First-principles data

Formula	Space group	Case	Theory	Remark	Result
TiSn₂S₆	#164	point defect Sb_Sn, 1 of 8 replaced	r2SCAN+D3(BJ)	-	ΔE_sub 1.2 eV
Ta₂AsP	#44	-	DFT (PBE)	without LO-TO splitting	highest-frequency Γ mode without LO–TO splitting 376 cm^-1
BaTa2O6	Pbam	-	DFT (PBEsol)	-	hole conductivity effective mass (directional harmonic mean) 1.732 m_0; isotropic shear modulus μ (Hill approximation) 67.84 GPa; VRH-averaged elastic modulus E 173.9 GPa
cubic SrF₂	#225	point defect Ag_Sr, 1 of 8 replaced	HSE06@PBE	-	computed max. energy gap near EF 4.671 eV; computed energy separation between the highest filled and lowest empty states 2.522 eV; total spin moment ms of the cell 1 μ_B; largest local spin magnetic moment μ_spin 0.575 μ_B